Simulation summary

two-dimensional NbOCl2 monolayer with the NbOI2-type lattice, at +4% strain along the metal-oxygen chain axis with the other axis held, in a form with no polar shift, on the polar form's lattice
functional: r2SCAN+rVV10
remark: not checked against measurements
energy referenced to the polar configuration: 368.57 meV per 8-atom cell

two-dimensional NbOBr2 monolayer with the NbOI2-type lattice, at +4% strain along the halogen-bridged axis with the other axis held, in a form with no polar shift, on the polar form's lattice
functional: PBEsol
remark: not checked against measurements
energy referenced to the polar configuration: 15.92 meV per 8-atom cell